Relaxed structures from a DFT study of one NO molecule in amorphous SiO2 of ordinary density, built by bond switching

They can include metastable forms, forms that only their symmetry keeps from distorting, and reference structures, such as a clean host or a free molecule. Many lattices were held, and may come from another functional. Learned potentials proposed many of the starting structures, and made any amorphous part.

A cell of the film with one added NO (1 N, 73 O and 36 Si atoms, net moment 1 μB), relaxed in r2SCAN+rVV10:
110
Lattice="11.7756 0.2864 0.1297 0.2856 11.2206 -0.2458 0.1298 -0.2514 12.2346" pbc="T T T"
O 3.244 4.235 -0.037
Si 11.575 8.26 0.074
O 9.636 4.555 0.293
O 10.288 9.22 0.267
O 1.125 2.748 0.366
O 0.36 0.298 0.647
O 6.591 5.296 0.584
O 5.568 10.999 0.776
O 3.548 1.763 0.882
Si 2.609 3.083 0.91
Si 8.874 9.729 0.885
O 8.613 2.343 1.197
O 0.828 7.993 1.196
N 3.219 9.561 1.399
O 4.002 8.719 1.586
O 9.113 11.104 1.681
Si 4.662 1.044 1.818
O 8.278 8.691 1.966
O 2.658 6.286 2.128
O 5.853 2.075 2.17
Si 6.315 5.306 2.172
Si 0.08 0.342 2.262
Si 9.07 1.393 2.402
O 2.544 3.655 2.425
O 4.802 4.926 2.486
Si 1.338 7.135 2.455
O 10.639 1.665 2.708
O 6.649 6.785 2.712
O 11.591 10.429 2.696
Si 3.274 5.018 2.919
O 11.953 6.335 2.926
O 7.182 4.198 2.968
O 9.256 6.44 2.965
Si 8.034 7.527 3.046
O 1.384 0.792 3.091
O 3.988 0.562 3.209
Si 6.748 2.695 3.367
O 8.103 1.829 3.62
O 1.685 8.082 3.715
Si 10.636 6.737 3.752
O 10.636 8.349 3.94
Si 2.632 0.534 4.09
Si 10.934 9.916 4.087
O 3.138 5.167 4.509
O 9.551 10.651 4.468
O 7.932 8.067 4.557
O 2.843 10.3 4.553
O 5.888 2.635 4.739
Si 1.759 9.168 4.911
O 10.736 6.027 5.183
O 12.066 10.144 5.221
O 2.632 1.655 5.258
O 6.869 0.327 5.684
Si 8.626 10.931 5.773
Si 6.164 1.748 6.07
Si 3.159 5.218 6.114
Si 7.955 8.048 6.171
O 2.119 8.428 6.29
O 1.748 5.8 6.644
O 4.245 6.296 6.641
O 8.348 9.561 6.596
Si 3.243 2.123 6.685
O 3.366 3.739 6.721
Si 10.531 6.479 6.721
O 6.53 7.514 6.671
O 4.748 1.515 6.823
O 9.035 7.056 6.842
O 9.188 0.792 6.892
O 7.234 2.55 6.987
Si 1.405 7.289 7.19
O 11.563 7.648 7.194
O 10.762 5.166 7.591
Si 5.538 6.614 7.553
Si 8.474 1.906 7.821
O 2.29 1.623 7.912
O 6.066 5.115 7.946
O 9.395 3.097 8.351
O 1.963 7.495 8.674
Si 10.577 4.108 8.771
O 11.904 3.211 8.922
O 5.277 7.5 8.891
O 7.856 1.073 9.069
Si 1.51 2.214 9.213
Si 5.912 4.459 9.42
O 6.022 2.859 9.623
O 2.457 3.343 9.845
O 4.488 4.955 10.014
O 10.249 4.975 10.097
O 7.104 5.142 10.248
Si 7.111 1.837 10.28
Si 2.131 7.39 10.267
O 1.194 1.086 10.368
Si 5.118 8.073 10.398
O 5.659 9.591 10.578
Si 3.097 4.529 10.705
O 2.136 5.828 10.721
O 3.533 8.05 10.741
O 0.85 8.143 10.914
O 8.234 2.712 11.034
O 6.423 0.746 11.226
O 6.005 7.204 11.454
Si 9.968 5.589 11.573
Si 7.096 6.021 11.587
Si 6.507 10.495 11.622
O 10.72 2.005 11.657
O 8.637 6.532 11.69
Si 0.478 1.298 11.823
O 7.922 9.763 11.944
Si 9.385 2.784 12.149
O 11.192 6.49 12.081

A cell of the film with one added NO (1 N, 73 O and 36 Si atoms, net moment 1 μB), relaxed in r2SCAN+rVV10:
110
Lattice="11.7756 0.2864 0.1297 0.2856 11.2206 -0.2458 0.1298 -0.2514 12.2346" pbc="T T T"
O 3.246 4.228 -0.007
Si 11.605 8.258 0.091
O 9.627 4.563 0.34
O 10.325 9.233 0.28
O 1.147 2.714 0.402
O 6.645 5.195 0.616
O 0.283 0.302 0.693
O 5.529 10.936 0.82
Si 8.916 9.725 0.926
O 3.591 1.796 0.977
Si 2.62 3.087 0.958
O 0.877 8.016 1.196
O 8.644 2.371 1.309
O 9.137 11.109 1.716
Si 4.678 1.001 1.878
O 8.354 8.669 2.007
O 5.905 1.991 2.236
Si 6.349 5.252 2.201
O 2.737 6.346 2.18
Si 0.068 0.317 2.317
Si 9.089 1.384 2.488
O 2.516 3.708 2.452
O 4.825 4.897 2.5
Si 1.397 7.182 2.466
O 6.71 6.741 2.691
O 11.576 10.4 2.743
O 10.654 1.649 2.821
O 0.244 6.088 2.82
Si 3.302 5.038 2.949
O 7.186 4.154 3.041
O 9.315 6.415 3.007
O 1.412 0.724 3.103
Si 8.082 7.491 3.064
O 4.005 0.53 3.27
Si 6.762 2.648 3.44
O 8.122 1.795 3.713
O 1.717 8.152 3.711
Si 10.697 6.722 3.791
O 10.66 8.326 4.036
Si 2.646 0.52 4.137
Si 10.939 9.899 4.149
O 3.188 5.161 4.544
O 9.552 10.625 4.527
O 7.927 8.038 4.567
O 2.864 10.312 4.649
O 5.893 2.599 4.806
Si 1.771 9.179 4.957
O 10.811 5.979 5.205
O 2.621 1.668 5.276
O 12.079 10.157 5.271
O 6.861 0.288 5.746
Si 8.619 10.892 5.831
Si 6.155 1.706 6.136
Si 3.17 5.189 6.15
Si 7.959 8.001 6.179
O 2.116 8.392 6.309
O 8.338 9.509 6.631
Si 3.228 2.097 6.719
O 1.748 5.766 6.653
O 4.246 6.261 6.709
Si 10.55 6.435 6.735
O 6.545 7.44 6.68
O 3.364 3.712 6.766
O 9.053 7.009 6.82
O 4.727 1.476 6.867
O 9.177 0.742 6.968
O 7.223 2.495 7.07
Si 1.411 7.252 7.212
O 11.568 7.605 7.238
O 10.73 5.122 7.613
Si 5.567 6.551 7.588
O 2.259 1.583 7.931
Si 8.47 1.86 7.9
O 6.08 5.045 7.971
O 9.396 3.051 8.429
O 1.997 7.456 8.684
Si 10.571 4.086 8.814
O 11.92 3.225 8.95
O 5.358 7.434 8.935
O 7.867 1.034 9.16
Si 1.497 2.179 9.239
Si 5.914 4.405 9.453
O 6.008 2.807 9.681
O 2.497 3.249 9.89
O 4.488 4.916 10.03
O 10.263 4.964 10.138
O 7.112 5.089 10.275
Si 2.143 7.313 10.275
O 1.11 1.071 10.394
Si 7.091 1.79 10.357
Si 5.154 7.97 10.446
O 5.692 9.491 10.644
Si 3.099 4.475 10.719
O 2.096 5.742 10.695
N 3.418 10.797 10.662
O 3.571 7.894 10.767
O 0.873 8.096 10.912
O 8.185 2.675 11.141
O 6.393 0.686 11.281
O 6.011 7.114 11.532
Si 9.983 5.585 11.61
Si 7.118 5.947 11.629
O 10.69 2.031 11.705
O 8.64 6.51 11.713
O 3.05 10.383 11.69
Si 6.504 10.436 11.685
Si 0.437 1.303 11.87
O 7.934 9.741 12.01
O 11.198 6.49 12.131
Si 9.359 2.791 12.227

A cell of the film with one added NO (1 N, 73 O and 36 Si atoms, net moment 1 μB), relaxed in r2SCAN+rVV10:
110
Lattice="11.7756 0.2864 0.1297 0.2856 11.2206 -0.2458 0.1298 -0.2514 12.2346" pbc="T T T"
O 3.225 4.229 0.066
Si 11.574 8.257 0.151
O 10.287 9.219 0.344
O 9.648 4.534 0.38
O 1.115 2.727 0.472
O 6.584 5.237 0.667
O 0.36 0.273 0.75
O 5.492 10.942 0.862
O 3.537 1.767 1.015
Si 2.593 3.083 1.022
Si 8.879 9.713 0.989
O 8.623 2.337 1.314
O 0.849 8.014 1.255
O 9.119 11.091 1.781
Si 4.644 1.002 1.925
O 8.317 8.662 2.074
O 2.706 6.332 2.22
O 5.867 2.001 2.27
Si 6.319 5.263 2.257
Si 0.075 0.319 2.365
Si 9.075 1.376 2.511
O 2.511 3.69 2.522
Si 1.368 7.169 2.517
O 4.804 4.9 2.587
O 10.644 1.649 2.818
O 6.682 6.743 2.774
O 11.577 10.409 2.799
O 0.212 6.078 2.869
Si 3.275 5.038 3.01
O 7.175 4.152 3.058
O 9.286 6.41 3.084
Si 8.056 7.49 3.142
O 1.389 0.751 3.185
O 3.985 0.534 3.324
Si 6.745 2.65 3.465
O 8.108 1.8 3.732
O 1.692 8.128 3.772
Si 10.675 6.726 3.85
O 10.635 8.333 4.067
Si 2.632 0.521 4.201
Si 10.924 9.903 4.195
O 3.134 5.19 4.6
O 7.909 8.035 4.646
O 9.541 10.635 4.576
O 2.838 10.299 4.681
O 5.887 2.602 4.839
Si 1.749 9.168 5.006
O 10.812 6.004 5.273
O 12.058 10.141 5.328
O 2.628 1.657 5.351
O 6.859 0.301 5.806
Si 8.617 10.902 5.886
Si 6.161 1.729 6.179
Si 3.16 5.214 6.207
Si 7.957 8.01 6.259
O 2.1 8.394 6.368
O 4.243 6.292 6.74
O 8.349 9.521 6.693
Si 3.238 2.119 6.78
O 3.374 3.734 6.804
O 1.747 5.776 6.752
Si 10.549 6.44 6.808
O 6.546 7.472 6.789
O 4.743 1.515 6.934
O 9.05 7.011 6.895
O 9.178 0.757 7.015
O 7.235 2.527 7.095
Si 1.403 7.264 7.295
O 11.56 7.611 7.324
N 4.127 10.02 7.512
O 10.748 5.115 7.669
Si 5.537 6.584 7.66
Si 8.464 1.875 7.939
O 2.274 1.625 8
O 6.045 5.075 8.042
O 9.389 3.06 8.478
O 3.672 10.109 8.581
O 1.997 7.494 8.762
Si 10.567 4.086 8.875
O 11.897 3.199 9.044
O 5.277 7.453 9.007
O 7.833 1.044 9.184
Si 1.505 2.196 9.316
Si 5.903 4.432 9.524
O 6.009 2.834 9.743
O 2.465 3.315 9.947
O 4.485 4.936 10.125
O 10.239 4.979 10.185
O 7.102 5.125 10.335
Si 7.095 1.808 10.4
Si 2.133 7.372 10.359
O 1.194 1.065 10.469
Si 5.112 8.036 10.509
O 5.671 9.55 10.671
Si 3.088 4.512 10.802
O 2.118 5.803 10.794
O 3.531 8.011 10.869
O 0.834 8.123 10.975
O 8.224 2.681 11.15
O 6.405 0.718 11.349
O 5.996 7.17 11.575
Si 9.967 5.577 11.669
Si 7.089 5.987 11.687
Si 6.483 10.461 11.734
O 10.714 1.974 11.759
O 8.626 6.505 11.801
Si 0.476 1.275 11.925
O 7.901 9.744 12.074
O 11.184 6.485 12.182
Si 9.385 2.761 12.254

A cell of the film with one added NO (1 N, 73 O and 36 Si atoms, net moment 1 μB), relaxed in r2SCAN+rVV10:
110
Lattice="11.4902 0.0023 0.0494 0.0017 11.7105 0.0344 0.0495 0.0341 11.5699" pbc="T T T"
O 4.956 4.172 0.239
O 2.562 5.832 0.207
Si 6.048 7.623 0.23
O 0.74 7.671 0.251
Si 1.25 2.071 0.352
Si 4.324 2.676 0.384
O 2.734 2.685 0.623
O 1.294 0.517 0.827
O 5.087 6.685 1.126
O 0.195 2.995 1.175
Si 8.13 4.2 1.157
Si 1.546 6.61 1.21
O 7.078 8.405 1.161
Si 6.792 1.519 1.457
Si 5.329 5.143 1.496
O 5.227 2.005 1.59
O 7.917 2.667 1.582
O 9.61 4.683 1.562
O 6.916 5.026 1.864
O 0.583 5.514 1.918
Si 11.08 4.241 2.086
O 9.268 9.279 2.052
O 2.398 7.458 2.318
Si 1.238 11.527 2.311
Si 7.818 8.724 2.533
O 2.157 10.183 2.473
O 11.184 11.072 2.599
O 7.131 0.536 2.665
O 4.341 4.694 2.667
O 0.175 8.486 2.806
Si 10.543 9.625 2.958
Si 1.751 8.723 3.103
O 1.709 0.968 3.298
O 7.061 9.819 3.434
O 7.898 7.422 3.486
O 10.875 3.797 3.638
Si 7.151 11.319 4.011
O 3.386 2.804 4.239
Si 4.184 4.202 4.184
O 10.089 9.62 4.498
Si 2.437 1.562 4.604
O 8.348 3.757 4.56
O 1.975 8.75 4.698
O 5.671 4.022 4.783
Si 9.921 3.605 4.94
O 3.314 5.357 4.888
O 5.835 11.58 4.9
O 8.486 11.575 4.915
Si 8.224 7.159 5.045
O 9.826 6.881 5.093
O 3.288 0.378 5.275
Si 7.105 4.318 5.452
Si 9.809 10.821 5.522
O 1.292 2.047 5.637
O 10.122 2.181 5.641
O 7.349 5.912 5.595
O 0.882 6.227 5.665
O 4.168 9.619 5.68
O 11.179 11.654 5.728
Si 4.538 11.202 5.767
O 7.832 8.404 6.002
O 10.36 4.611 6.131
Si 2.409 5.893 6.103
Si 10.82 6.153 6.14
Si 2.811 8.823 6.088
Si 11.401 1.441 6.269
O 3.069 7.299 6.594
O 7.118 3.586 6.897
O 9.563 10.153 6.965
O 2.399 4.72 7.21
Si 8.265 9.264 7.307
O 2.036 9.605 7.292
O 4.809 11.491 7.338
O 10.587 6.805 7.599
O 7.142 10.354 7.631
O 4.629 3.349 7.705
O 11.442 1.523 7.891
Si 6.175 3.373 8.19
Si 3.133 3.682 8.214
O 2.406 2.254 8.311
Si 5.708 10.554 8.301
O 8.587 8.301 8.549
O 5.108 9.053 8.479
Si 9.528 7.013 8.805
Si 1.179 1.394 8.908
O 8.583 5.725 8.948
Si 1.747 9.944 8.864
O 6.648 2.02 8.965
O 1.537 11.529 9.05
O 6.266 4.639 9.188
O 0.496 9.087 9.451
O 3.082 4.443 9.647
O 1.384 6.554 9.563
O 3.946 6.952 9.681
O 5.799 11.317 9.711
Si 4.278 8.535 9.765
O 2.966 9.467 9.826
Si 7.421 5.385 10.016
N 9.288 11.076 10.139
Si 6.055 1.111 10.179
Si 2.772 5.938 10.162
O 10.353 7.202 10.177
Si 0.399 7.669 10.247
O 0.848 2.035 10.362
O 4.661 1.841 10.613
O 6.879 6.742 10.711
O 10.009 11.349 11.013
O 8.029 4.389 11.127
O 5.172 8.762 11.085
O 6.981 0.974 11.508

A cell of the film with one added NO (1 N, 73 O and 36 Si atoms, net moment 1 μB), relaxed in r2SCAN+rVV10:
110
Lattice="11.4902 0.0023 0.0494 0.0017 11.7105 0.0344 0.0495 0.0341 11.5699" pbc="T T T"
O 4.956 4.172 0.238
O 2.564 5.837 0.208
Si 6.049 7.622 0.234
O 0.743 7.678 0.25
Si 1.249 2.073 0.351
Si 4.324 2.676 0.381
O 2.735 2.684 0.619
O 1.29 0.519 0.825
O 5.089 6.684 1.129
O 0.197 3 1.174
Si 8.131 4.197 1.159
Si 1.547 6.615 1.209
O 7.077 8.407 1.164
Si 6.795 1.516 1.451
Si 5.33 5.141 1.496
O 5.229 2.002 1.584
O 7.918 2.664 1.582
O 9.61 4.683 1.564
O 6.916 5.023 1.864
O 0.582 5.52 1.916
Si 11.081 4.244 2.086
O 9.266 9.289 2.051
O 2.397 7.463 2.32
Si 1.237 11.532 2.311
Si 7.819 8.728 2.534
O 2.156 10.188 2.473
O 11.185 11.08 2.609
O 7.132 0.528 2.656
O 4.341 4.688 2.666
O 0.173 8.493 2.804
Si 10.542 9.632 2.958
Si 1.749 8.728 3.103
O 1.712 0.977 3.292
O 7.06 9.817 3.442
O 7.906 7.423 3.484
O 10.879 3.803 3.64
Si 7.15 11.32 4.009
O 3.397 2.798 4.246
Si 4.186 4.201 4.184
O 10.083 9.623 4.497
Si 2.44 1.561 4.603
O 8.35 3.762 4.559
O 1.974 8.755 4.698
O 5.673 4.031 4.785
Si 9.924 3.611 4.94
O 3.307 5.353 4.883
O 5.832 11.587 4.893
O 8.483 11.58 4.914
Si 8.228 7.164 5.044
O 9.83 6.889 5.096
O 3.281 0.368 5.27
Si 7.109 4.324 5.452
Si 9.806 10.825 5.521
O 1.295 2.047 5.635
O 10.125 2.187 5.64
O 7.354 5.917 5.597
O 0.883 6.231 5.668
O 4.175 9.616 5.673
O 11.177 11.658 5.727
Si 4.538 11.2 5.761
O 7.831 8.409 6
O 10.36 4.617 6.133
Si 2.41 5.894 6.101
Si 10.821 6.159 6.143
Si 2.816 8.824 6.083
Si 11.403 1.444 6.267
O 3.075 7.3 6.587
O 7.121 3.591 6.896
O 9.563 10.157 6.964
O 2.403 4.724 7.211
Si 8.264 9.267 7.304
O 2.046 9.608 7.291
O 4.807 11.488 7.333
O 10.588 6.811 7.602
O 7.144 10.36 7.63
O 4.631 3.354 7.706
O 11.444 1.526 7.889
Si 6.177 3.377 8.189
Si 3.135 3.686 8.215
O 2.407 2.259 8.312
Si 5.707 10.555 8.297
O 8.585 8.306 8.548
O 5.114 9.052 8.478
Si 9.528 7.02 8.807
Si 1.18 1.397 8.906
Si 1.755 9.949 8.861
O 6.649 2.021 8.961
O 8.588 5.73 8.954
O 1.542 11.533 9.046
O 6.271 4.641 9.189
O 0.504 9.089 9.445
O 3.082 4.446 9.649
O 1.38 6.554 9.565
O 3.943 6.955 9.679
O 5.795 11.319 9.707
Si 4.281 8.537 9.764
O 2.974 9.475 9.825
Si 7.425 5.385 10.019
Si 6.054 1.113 10.174
Si 2.771 5.941 10.163
O 10.352 7.218 10.178
Si 0.402 7.676 10.246
O 9.245 10.958 10.157
O 0.843 2.034 10.361
O 4.66 1.844 10.608
O 6.882 6.74 10.716
O 8.03 4.386 11.128
O 5.175 8.76 11.085
N 9.925 11.193 11.074
O 6.983 0.977 11.5

A cell of the film with one added NO (1 N, 73 O and 36 Si atoms, net moment 1 μB), relaxed in r2SCAN+rVV10:
110
Lattice="11.4902 0.0023 0.0494 0.0017 11.7105 0.0344 0.0495 0.0341 11.5699" pbc="T T T"
O 4.947 4.191 0.244
O 2.565 5.822 0.214
Si 1.249 2.057 0.349
O 0.731 7.649 0.264
Si 6.017 7.638 0.265
Si 4.311 2.695 0.378
O 2.723 2.692 0.624
O 1.3 0.503 0.826
Si 8.134 4.227 1.148
O 0.18 2.977 1.164
Si 1.545 6.591 1.219
O 5.069 6.695 1.168
O 7.054 8.417 1.185
Si 6.781 1.536 1.435
O 7.906 2.685 1.532
Si 5.325 5.149 1.51
O 5.217 2.019 1.576
O 9.614 4.68 1.586
O 6.916 5.038 1.864
O 0.594 5.487 1.931
O 9.271 9.26 2.037
Si 11.082 4.22 2.096
O 2.391 7.443 2.328
Si 1.244 11.514 2.311
Si 7.817 8.738 2.542
O 2.157 10.168 2.479
O 11.188 11.059 2.59
O 7.112 0.567 2.656
O 4.348 4.679 2.681
O 0.171 8.477 2.828
Si 10.537 9.616 2.951
Si 1.749 8.71 3.112
O 1.722 0.964 3.286
O 7.075 9.849 3.436
O 7.886 7.447 3.513
O 10.881 3.768 3.649
Si 7.144 11.351 4.001
O 3.431 2.77 4.245
Si 4.196 4.186 4.197
O 10.043 9.631 4.48
Si 2.454 1.547 4.595
O 8.357 3.749 4.58
O 1.982 8.738 4.706
O 5.685 4.038 4.801
O 3.298 5.323 4.895
O 5.83 11.587 4.902
O 8.484 11.632 4.886
Si 9.931 3.603 4.959
O 9.84 6.901 5.085
Si 8.237 7.179 5.064
O 3.274 0.343 5.27
Si 7.12 4.33 5.469
Si 9.801 10.861 5.48
O 1.31 2.055 5.618
O 7.372 5.922 5.607
O 11.194 11.666 5.633
O 10.14 2.199 5.698
O 0.886 6.237 5.681
O 4.18 9.599 5.684
Si 4.536 11.185 5.766
O 7.862 8.409 6.049
O 10.359 4.633 6.135
Si 2.409 5.878 6.112
Si 10.821 6.175 6.143
Si 2.82 8.804 6.092
Si 11.432 1.42 6.25
O 3.088 7.28 6.593
O 7.13 3.607 6.919
O 9.558 10.238 6.942
O 2.388 4.711 7.224
Si 8.29 9.32 7.32
O 2.036 9.578 7.297
O 4.792 11.473 7.339
O 10.569 6.83 7.597
O 7.137 10.38 7.645
O 4.631 3.365 7.703
O 11.5 1.405 7.865
Si 6.173 3.38 8.201
Si 3.131 3.672 8.22
O 2.424 2.235 8.309
Si 5.696 10.549 8.309
O 5.12 9.04 8.498
O 8.67 8.422 8.594
Si 9.523 7.067 8.81
Si 1.216 1.348 8.907
O 8.486 5.85 8.904
Si 1.75 9.91 8.872
O 6.633 2.01 8.956
O 9.686 3.243 8.988
N 10.632 3.914 9.077
O 1.602 11.496 9.082
O 6.258 4.627 9.22
O 0.484 9.071 9.459
O 1.4 6.554 9.568
O 3.075 4.423 9.658
O 3.97 6.92 9.691
O 5.762 11.319 9.717
Si 4.283 8.508 9.776
O 2.954 9.406 9.831
Si 7.394 5.434 10.015
Si 6.029 1.115 10.173
Si 2.779 5.923 10.169
O 10.357 7.17 10.185
Si 0.4 7.65 10.256
O 0.858 1.998 10.355
O 4.645 1.863 10.605
O 6.827 6.767 10.728
O 8.067 4.474 11.122
O 5.137 8.769 11.116
O 6.965 0.974 11.493

A cell of the film with one added NO (1 N, 73 O and 36 Si atoms, net moment 1 μB), relaxed in r2SCAN+rVV10:
110
Lattice="11.4902 0.0023 0.0494 0.0017 11.7105 0.0344 0.0495 0.0341 11.5699" pbc="T T T"
O 4.952 4.187 0.24
O 2.562 5.816 0.198
O 0.728 7.644 0.244
Si 6.007 7.642 0.262
Si 1.26 2.052 0.351
Si 4.318 2.69 0.383
O 2.732 2.687 0.637
O 1.304 0.499 0.829
Si 8.133 4.224 1.132
O 0.186 2.973 1.158
Si 1.543 6.588 1.201
O 5.068 6.692 1.167
O 7.048 8.422 1.179
Si 6.79 1.532 1.439
O 7.914 2.683 1.523
O 9.618 4.68 1.55
Si 5.328 5.146 1.505
O 5.227 2.018 1.581
O 6.92 5.037 1.854
O 0.592 5.487 1.916
Si 11.081 4.22 2.078
O 9.265 9.256 2.053
O 2.391 7.442 2.307
Si 1.24 11.51 2.312
Si 7.807 8.737 2.542
O 2.156 10.165 2.475
O 11.185 11.054 2.592
O 7.127 0.573 2.667
O 4.351 4.672 2.675
O 0.171 8.472 2.82
Si 10.538 9.612 2.959
Si 1.75 8.703 3.099
O 1.709 0.956 3.294
O 7.067 9.85 3.435
O 7.866 7.444 3.509
O 10.868 3.778 3.631
Si 7.148 11.35 4.008
O 3.425 2.763 4.238
Si 4.189 4.18 4.19
O 10.069 9.63 4.496
Si 2.448 1.542 4.598
O 8.347 3.754 4.569
O 1.993 8.721 4.69
O 5.674 4.034 4.802
Si 9.922 3.607 4.942
O 3.282 5.315 4.879
O 5.832 11.589 4.906
O 8.49 11.616 4.897
O 9.83 6.883 5.063
Si 8.228 7.17 5.057
O 3.272 0.339 5.268
Si 7.111 4.326 5.466
Si 9.808 10.853 5.5
O 1.309 2.054 5.624
O 7.359 5.919 5.607
O 10.134 2.194 5.663
O 0.879 6.237 5.683
O 4.184 9.595 5.678
O 11.194 11.667 5.683
Si 4.535 11.183 5.765
O 7.864 8.401 6.045
O 10.358 4.624 6.126
Si 2.403 5.871 6.103
Si 10.81 6.169 6.132
Si 2.826 8.792 6.078
Si 11.421 1.441 6.256
O 3.095 7.268 6.581
O 7.128 3.598 6.913
O 9.557 10.221 6.956
O 2.386 4.7 7.213
Si 8.281 9.31 7.32
O 2.032 9.561 7.278
O 4.785 11.47 7.34
O 10.545 6.843 7.575
O 7.13 10.375 7.631
O 4.632 3.351 7.691
O 11.473 1.494 7.878
Si 6.173 3.376 8.195
Si 3.134 3.664 8.208
O 2.429 2.225 8.299
Si 5.694 10.549 8.306
O 5.121 9.04 8.501
O 8.646 8.412 8.599
Si 9.509 7.06 8.798
Si 1.736 9.905 8.846
Si 1.209 1.356 8.898
O 8.475 5.84 8.897
O 6.636 2.015 8.963
O 1.555 11.492 9.025
O 6.239 4.633 9.205
O 10.755 4.133 9.308
N 9.914 3.326 9.368
O 0.478 9.059 9.439
O 3.082 4.421 9.643
O 1.394 6.543 9.55
O 3.958 6.929 9.682
O 5.771 11.319 9.713
Si 4.27 8.516 9.772
O 2.946 9.426 9.814
Si 7.374 5.437 10.002
Si 6.036 1.112 10.176
Si 2.776 5.918 10.154
O 10.353 7.153 10.169
Si 0.395 7.639 10.237
O 0.892 1.987 10.357
O 4.649 1.855 10.611
O 6.815 6.771 10.721
O 8.05 4.469 11.105
O 5.118 8.77 11.119
O 6.968 0.964 11.499

A cell of the film with one added NO (1 N, 73 O and 36 Si atoms, net moment 1 μB), relaxed in r2SCAN+rVV10:
110
Lattice="11.4902 0.0023 0.0494 0.0017 11.7105 0.0344 0.0495 0.0341 11.5699" pbc="T T T"
O 4.945 4.181 0.235
O 2.566 5.853 0.211
Si 6.064 7.611 0.223
O 0.731 7.68 0.259
Si 1.254 2.072 0.361
Si 4.332 2.679 0.385
O 2.745 2.663 0.645
O 1.262 0.517 0.838
N 4.276 10.927 0.797
Si 8.147 4.197 1.15
O 5.092 6.683 1.116
O 0.205 3.009 1.177
Si 1.546 6.625 1.216
O 7.043 8.427 1.178
Si 6.814 1.516 1.44
Si 5.333 5.142 1.492
O 5.255 2.022 1.584
O 7.943 2.66 1.56
O 9.618 4.691 1.575
O 6.923 5.016 1.846
O 4.82 10.569 1.764
O 0.593 5.523 1.929
O 9.26 9.245 2.046
Si 11.089 4.249 2.096
O 2.39 7.483 2.325
Si 1.187 11.541 2.329
Si 7.808 8.719 2.543
O 2.102 10.202 2.519
O 7.164 0.537 2.649
O 11.136 11.076 2.599
O 4.351 4.7 2.671
O 0.153 8.483 2.828
Si 10.517 9.619 2.963
Si 1.725 8.729 3.126
O 1.661 0.994 3.3
O 7.874 7.411 3.492
O 7.094 9.821 3.467
O 10.883 3.8 3.648
Si 7.156 11.334 4.005
O 3.389 2.795 4.23
Si 4.186 4.195 4.183
O 10.053 9.632 4.5
Si 2.425 1.565 4.598
O 8.353 3.753 4.562
O 1.956 8.745 4.719
O 5.673 4.015 4.784
Si 9.926 3.611 4.948
O 3.308 5.342 4.892
O 5.819 11.595 4.864
O 8.474 11.606 4.931
Si 8.217 7.156 5.049
O 9.822 6.889 5.086
O 3.269 0.359 5.238
Si 7.108 4.312 5.454
Si 9.794 10.838 5.524
O 7.35 5.905 5.602
O 1.299 2.05 5.651
O 10.132 2.193 5.66
O 0.883 6.229 5.665
O 4.167 9.615 5.662
Si 4.53 11.2 5.736
O 11.173 11.66 5.725
O 7.827 8.395 6.015
O 10.354 4.626 6.137
Si 2.408 5.89 6.105
Si 10.818 6.167 6.136
Si 2.814 8.82 6.092
Si 11.407 1.441 6.28
O 3.077 7.294 6.591
O 7.119 3.58 6.898
O 9.553 10.165 6.966
O 2.394 4.725 7.221
Si 8.26 9.268 7.309
O 2.049 9.602 7.303
O 4.805 11.497 7.306
O 10.588 6.831 7.59
O 7.136 10.358 7.636
O 4.63 3.369 7.713
O 11.455 1.506 7.901
Si 6.177 3.372 8.192
Si 3.13 3.685 8.222
O 2.415 2.252 8.31
Si 5.689 10.559 8.28
O 5.085 9.056 8.44
O 8.594 8.321 8.562
Si 9.533 7.027 8.802
Si 1.194 1.387 8.916
O 8.593 5.735 8.932
Si 1.757 9.941 8.874
O 6.642 2.007 8.952
O 1.572 11.528 9.064
O 6.287 4.63 9.198
O 0.494 9.099 9.46
O 1.387 6.568 9.569
O 3.062 4.436 9.661
O 3.956 6.927 9.658
Si 4.283 8.511 9.732
O 5.764 11.319 9.694
O 2.967 9.433 9.832
Si 7.449 5.377 10.013
Si 6.041 1.109 10.17
Si 2.77 5.938 10.165
O 10.356 7.205 10.176
Si 0.399 7.679 10.253
O 0.865 2.036 10.368
O 4.662 1.866 10.601
O 6.92 6.728 10.729
O 5.207 8.734 11.031
O 8.069 4.381 11.117
O 6.983 0.967 11.489
